Crystal  Space group  System  Theory  Remark  Result
near-interface H interstitial at Al2O3 on In0.5Ga0.5As(110)  -  0.1 Å into the In0.5Ga0.5As from interface 2, the lower (110) face of In0.5Ga0.5As against Al2O3, bonded to 1 As at charge +1, bonded to 1 Ga at charge -1  HSE06  one site in one model; one charge is only metastable; its depth differs with its charge; this method missed its lab check  transition level above valence band of In0.5Ga0.5As (+1/0) 1.20 eV; transition level below conduction band of In0.5Ga0.5As (+1/0) -0.68 eV; transition level above valence band of amorphous Al2O3 (+1/0) 4.47 eV; transition level below conduction band of amorphous Al2O3 (+1/0) 0.97 eV; transition level above valence band of In0.5Ga0.5As (+1/-1) 0.62 eV; transition level below conduction band of In0.5Ga0.5As (+1/-1) -0.10 eV
Ga-adatom-stabilized clean GaN(0001)-(2×2) surface  -  reaction AsH3(g) → AsH2* + H* (dissociative adsorption; AsH2 goes to the Ga rest atom and H to the Ga adatom) at an adatom and the nearest rest atom (bare Ga and bare Ga), 1.05 nm² slab cell  r²SCAN+rVV10  -  length of the new As-Ga bond in the product 2.45 Å; length of the new H-Ga bond in the product 1.82 Å
amorphous multicomponent oxide with In, Ga and Zn cations in a mole ratio of 5:1:3  -  In atom (bonded to 6 O; 3.64 Å from the defect) at an O vacancy with one H 3.7 Å away (charge +1; as H on metal; the missing O was bonded to 3 In and 1 Zn; the metals nearest to the vacant site are Zn at 1.6 Å, In at 2.1 Å, In at 2.6 Å, Zn at 3.0 Å and In at 3.0 Å)  HSE06 on r²SCAN geometries  such values missed their lab check, which had only other elements; a learned potential made the glass  quadrupole coupling C_Q of ¹¹⁵In 217 MHz
one F atom on free-standing graphene with a single C vacancy  -  -  r²SCAN+rVV10  r2SCAN+rVV10 missed the one such barrier measured  energy relative to an adatom on the pristine sheet (at the transition state for passing through) -0.18 eV
HfO2  Pca21  tantalum on the hafnium site (TaHf), charge -1, spin 1, about C1 symmetry, nucleus: Hf with 7 O at 2.05 to 2.23 Å, 3.42 Å from the atom with the most spin, mean of 2 alike  HSE06  the electron may be partly the host's own  net spin on the atom (in its Voronoi cell) 0.011 electrons; net d spin on the atom (in its PAW sphere) 0.010 electrons
rhombohedral Sb2Te3  -  barium on the antimony site (BaSb)  DD-RSH-CAM  this method missed its lab check  highest stable charge 0.00 e; lowest stable charge -1 e
RhSi  Pnma  vacancy-mediated migration of iron, substitutional on the Rh site, paired with a Rh vacancy, b < a < c setting  optB86b-vdW on r²SCAN geometries  -  magnetic moment of Fe (at the transition state) 0.88 μB
Si  -  gold–sodium defect pair (Au_Si–Na_i), charge -1, spin 1/2, about C1 symmetry, nucleus: Si with 4 Si at 2.36 to 2.37 Å, 3.84 Å from the atom with the most spin  HSE06  -  net spin on the atom (in its Voronoi cell) 0.032 electrons; net s spin on the atom (in its PAW sphere) 0.003 electrons; net p spin on the atom (in its PAW sphere) 0.012 electrons; net d spin on the atom (in its PAW sphere) 0.001 electrons